Computed values

PET-OMat-S (machine-learned potential) run on Y2Ru3Au (R-3m) finished: shear modulus (Hill average) = 46.36 GPa, Young's modulus (Hill average) = 126.2 GPa, elastic constant C11 = 217.4 GPa, elastic constant C12 = 151.5 GPa, elastic constant C13 = 104.5 GPa, elastic constant C33 = 217.2 GPa
r2SCAN run on Fe2S3N (C2/m), C2/m site ordering, fraction of unlike pairs = 0% finished: density of states within about 0.4 eV of the Fermi level = 0.242 states/eV per atom, spin polarisation near the Fermi level = -65.62 %, largest spin moment on one atom = 1.665 μB, energy relative to the Pm order = 25.49 meV/atom
rVV10 run on C4H9PO4S (Pc), uniaxially strained by +3% along [001] finished: volume = 11 Å³/atom
PBEsol run on CaCuFeP2 (I-4m2) (remark: not the ground state) finished: energy of formation = -0.7 eV/atom
LDA run on HfNbS4 (P-3m1), uniaxially strained by +1.6% along [1-100] finished: calculated band gap = 0.0 eV
PBEsol run on Zr2Ti3Ge4 (P2_1/c), +1.6% biaxial strain parallel to (001) finished: density of states within about 0.4 eV of the Fermi level = 0.619 states/eV per atom, energy relative to the unstrained cell = 7.330 meV/atom, mean in-plane stress, positive in tension = 4.747 GPa
r2SCAN run on Ag2MgSnSTe3 (Cc) finished: mean electron mass = 0.12 m_e
r2SCAN run on Y3Cu4Al2 (C2/m) finished: mean distance from the Cu site to its 3 nearest neighbours = 2.539 Å
HSE06 run on InGaAl4As4P2 (Cm) finished: onset of strong absorption (10 per μm) = 3.318 eV, reflectance at 589 nm = 26.88 %, refractive index at 589 nm = 3.153, extinction coefficient at 589 nm = 0.005, refractive index at 193 nm = 1.968, extinction coefficient at 193 nm = 2.969
r²SCAN+rVV10 run on MoBr4 (C2/m), -0.8% uniaxial strain along [001] finished: net moment = 0.2 μB/atom
PBEsol run on MnRu3 (Pmmn) finished: volume = 13 Å³/atom
SevenNet-0 (machine-learned potential) run on TaAl8 (I4/mmm) finished: energy of formation = -0.2 eV/atom